Calculated properties

- RbH2AsO4 (space group Fdd2): r2SCAN average atomic basin volume of rubidium from Bader analysis 27.0 Å3, average atomic basin volume of hydrogen from Bader analysis 1.3 Å3, average atomic basin volume of arsenic from Bader analysis 8.3 Å3, average atomic basin volume of oxygen from Bader analysis 18.6 Å3
- orthorhombic TiPd3Al (space group Cmcm, #63): r2SCAN average atomic basin volume of titanium from Bader analysis 9.4 Å3, average atomic basin volume of palladium from Bader analysis 19.2 Å3, average atomic basin volume of aluminum from Bader analysis 7.2 Å3
- orthorhombic CdSnP14 (space group Pnma, #62): r2SCAN principal component of the electric field gradient at the cadmium site -6.74 ×10²¹ V/m², η of the EFG at Cd 0.92, principal component of the electric field gradient at the tin site -19.8 ×10²¹ V/m², η of the EFG at Sn 0.05
- CoRh4Al5 (space group P4/mmm): r2SCAN ε2 at 0.5 eV excluding the intraband (Drude) term 30, ε2 at 0.75 eV excluding the intraband (Drude) term 27, ε2 at 1 eV excluding the intraband (Drude) term 25, ε2 at 1.25 eV excluding the intraband (Drude) term 23, ε2 at 1.5 eV excluding the intraband (Drude) term 19, ε2 at 2 eV excluding the intraband (Drude) term 15
- monoclinic Rb2UCl6 (space group C2/m, #12): r2SCAN+U E_above_hull 0.0 meV/atom, density ρ 3.50 g/cm³
- trigonal Rb3Ag2NiBr9 (space group P-3m1, #164): r2SCAN+U+rVV10 largest on-site spin moment (sphere-integrated) 1.52 Bohr magnetons
- trigonal Y2NiGa3 (space group P3m1, #156): r2SCAN cell volume per atom 19.6 Å^3/atom
- tetragonal SeO2 (space group P41212, #92): r2SCAN shifted to the HSE06 gap direct optical absorption onset E_onset at 1 μm⁻¹ 4.00 eV, theoretical absorption edge offset above Eg 0.28 eV, direct optical absorption onset E_onset at 10 μm⁻¹ 4.29 eV, absorption coefficient at 589 nm from direct transitions 0.00 per μm, ideal PCE at 0.5 μm absorber thickness (direct transitions only) 0.1 %
- rhombohedral Na4CeIn3S8 (space group R-3m, #166): r2SCAN cell volume per atom 22.0 Å^3/atom
- tetragonal Cs3Sn2Br7 (space group I4/mmm, #139): r2SCAN+rVV10 shifted to the HSE06 gap theoretical absorption edge offset above Eg 0.00 eV, direct optical absorption onset E_onset at 10 μm⁻¹ 2.05 eV, absorption coefficient at 589 nm from direct transitions 12 per μm, ideal PCE at 0.5 μm absorber thickness (direct transitions only) 33.0 %
- cubic TiTa3C4 (space group Pm-3m, #221): r2SCAN reflectance at 450 nm 30 %, reflectance at 550 nm 37 %, reflectance at 633 nm 50 %, reflectance at 650 nm 53 %
- monoclinic PdPtTe4 (space group P2/m, #10): r2SCAN+rVV10 CIELAB lightness 87, CIELAB red-green coordinate a* -1, CIELAB yellow-blue coordinate b* 2, C* (CIELAB color) 2